Computed values

## Cs3MnBr7 (P4/mbm)
r2SCAN+U+rVV10 results
magnetization M: 0.27 μ_B/atom

## LiZn3F8 (Cm)
r2SCAN meta-GGA results
magnetization M: 0.08 μ_B/atom

## Sr2U(SeH)Se4 (Cmc21)
r2SCAN+rVV10 results
magnetization M: 0.00 μ_B/atom

## SrCu3Hf4O12 (Im-3)
r2SCAN+U results
magnetization M: 0.00 μ_B/atom

## Nb5VW2 (I4/mmm)
r2SCAN meta-GGA results
magnetization M: 0.00 μ_B/atom

## rhombohedral HgMnSe2 (R-3m, #166)
r2SCAN+rVV10 results
magnetization M: 0.75 μ_B/atom

## Ti2Mn2Ir2GaGe (P-4m2)
r2SCAN meta-GGA results
magnetization M: 0.00 μ_B/atom

## monoclinic Ta2VSe6 (C2/m, #12)
r2SCAN+rVV10 results
magnetization M: 0.00 μ_B/atom

## triclinic Ba4InGe (P-1, #2)
r2SCAN meta-GGA results
magnetization M: 0.00 μ_B/atom

## monoclinic Na3ReBr2Cl6 (C2/m, #12)
r2SCAN+rVV10 results
magnetization M: 0.17 μ_B/atom

## trigonal SrRhNpO6 (P-31c, #163)
r2SCAN meta-GGA results
magnetization M: 0.00 μ_B/atom

## tetragonal Eu2Sc2Ge2O (I4/mmm, #139)
r2SCAN meta-GGA results
magnetization M: 1.99 μ_B/atom

## trigonal BaFeIrO6 (P312, #149)
r2SCAN+U results
magnetization M: 0.00 μ_B/atom

## monoclinic Rb3Ce2ScS6 (C2/m, #12)
r2SCAN+rVV10 results
magnetization M: 0.17 μ_B/atom

## tetragonal NiPtTaO6 (P42nm, #102)
r2SCAN+U results
magnetization M: 0.33 μ_B/atom

## monoclinic Li4Co3Sn3Sb2O16 (Cm, #8)
r2SCAN+U results
magnetization M: 0.00 μ_B/atom

## ganomalite (Ca5Pb9MnSi9O33)
r2SCAN+U results
magnetization M: 0.09 μ_B/atom

## trigonal CuOsF6 (P-31c, #163)
r2SCAN meta-GGA results
magnetization M: 0.38 μ_B/atom

## tetragonal Fe4S5 (P4/n, #85)
r2SCAN+rVV10 results
magnetization M: 0.00 μ_B/atom

## TaV3Te8 (P-6m2)
r2SCAN+rVV10 results
magnetization M: 0.15 μ_B/atom

## BaCa2 (C2/m)
r2SCAN meta-GGA results
magnetization M: 0.03 μ_B/atom

## cubic Ba2YbOsO6 (Fm-3m, #225)
r2SCAN meta-GGA results
magnetization M: 0.00 μ_B/atom

## tetragonal CeAsTe (I4/mmm, #139)
r2SCAN+rVV10 results
magnetization M: 0.00 μ_B/atom

## SbP2O7 (P21/c)
r2SCAN meta-GGA results
magnetization M: 0.00 μ_B/atom